Relaxed structures from a DFT study of the gas-phase ligand exchange PtCl2(CO)2 + GeH4 → PtHCl(CO)2 + GeH3Cl

They can include metastable forms and fragments. Learned potentials proposed many of the starting structures.

An intermediate (2 C, 2 Cl, 1 Ge, 4 H, 2 O and 1 Pt atoms, singlet), relaxed in ωB97X-D3(BJ):
12
pbc="F F F"
Pt -0.02 -0.281 -0.459
C 1.836 0.094 -0.283
O 2.933 0.322 -0.144
C -0.007 -1.813 -2.064
O -0.149 -2.655 -2.794
Cl -2.327 -0.448 -0.474
Cl 0.254 -2.05 1.149
Ge -0.524 1.252 1.364
H -1.333 0.471 2.39
H 0.826 1.713 1.944
H -1.273 2.451 0.78
H -0.217 0.943 -1.408
